Simulation summary

DFT-HSE06 run on oxygen diffusion along O–Si⁴⁺–O around site 1 in model A of the Si(001)/SiO2 interface (Si–O–Si bond angles of 118° and 132°) finished: energy after the jump minus energy before = -0.379 eV, diffusion barrier = 0.216 eV
r2SCAN (CP2K, on a learned potential's structure) run on C hopping along O-Si⁴⁺-O in amorphous SiO2, model C (around 33: Si-O-Si 126° and 155°) finished: energy after the jump minus energy before = 0.772 eV, diffusion barrier = 2.85 eV
PET-MAD (a learned potential) run on B hopping along O-Si³⁺-O in amorphous SiO2 with an oxygen vacancy (around 2: Si-O-Si 115° and 119°) at -3.0% strain finished: energy after the jump minus energy before = -0.874 eV, diffusion barrier = 1.68 eV
PET-MAD (a learned potential) run on Si(+2)–O–Si(+3) pathway for silicon migration at the interface of (001)-oriented silicon with SiO2 (structural model A, across 18: Si–O–Si = 144°) under an applied strain of +3.5% finished: energy after the jump minus energy before = 0.164 eV, diffusion barrier = 0.197 eV